Pb_Mg in antiperovskite CCo₃Mg (1 out of 8) was studied in r2SCAN, where its lattice constant a equals 3.788 Å, its mean distance from the doped site to its 12 nearest neighbours equals 2.696 Å and its change in volume per atom equals 2.694 %.
Within MS-B86bl, tetragonal ordered LiAl₀.₇₅Ga₀.₂₅Se₂ [I-4m2, No. 119] (remark: doubtful) is found to have a hole mass (harmonic mean over directions) of 1.072 m_e.
A vanadium atom occupying a Nb lattice site in Cr3Si-type Nb₃Si (1 out of 24) was studied in PBEsol, where its substitution energy equals 0.12 eV.
Within LDA, triclinic BiSb₃Se₈ [P1, No. 1] is found to have a calculated band gap of 0.47 eV.
Within r2SCAN, a (001) film of IrPt (with a thickness of about 8 Å) is found to have a density of states within about 0.2 eV of the Fermi level of 1.207 states/eV per atom.
Within HSE06, monoclinic F₄MnZn (010) [P2₁/c, No. 14] (4.8 Å slab) (remark: not the ground state) is found to have a mean distance to the nearest neighbour of 1.988 Å, a distance between the film's outermost nuclei of 4.427 Å and a shortest distance between two atoms of 1.943 Å.
Pb_In (site 2 of 2) in rhombohedral ordered In₀.₇₅Al₀.₂₅As [R-3m, No. 166] (1 out of 12) was studied in r2SCAN, where its substitution energy equals 0.39 eV.
A sheet of orthorhombic Ga₂S₃ [Cmc2₁, No. 36] (layer count 2) was studied in r²SCAN+D3(BJ), where its cleavage energy equals 0.32 J/m².